We ran r2SCAN+rVV10 on Ce-doped polar orthorhombic Hf0.5Zr0.5O2 (Pca2₁) with Ce on 12.5% of cation sites ((001) film, biaxial strain ε = -2%, one quasi-random cation arrangement in a Hf14Zr14Ce4O64 cell) and found that its mean displacement of the anions along the polar axis from the cubic fluorite positions is 0.276 Å.
When polar o-ZrO2 with 3.12% of the cations replaced by Be and 1.56% of the O sites left vacant as compensation ((111) film, biaxial strain ε = 0%, one quasi-random cation arrangement in a Zr31BeO63 cell) is calculated with r2SCAN+rVV10, the mean displacement of the anions along the polar axis from the cubic fluorite positions is 0.265 Å.
When polar orthorhombic (Pca21) ZrO2 with Ga on 12.5% of the cation sites and compensating vacancies on 3.12% of the O sites ((111) film at +2% biaxial strain, one quasi-random Zr28Ga4O62 cell) is calculated with r2SCAN+rVV10 (remark: the polar phase is strongly distorted), the mean displacement of the anions along the polar axis from the cubic fluorite positions is 0.139 Å.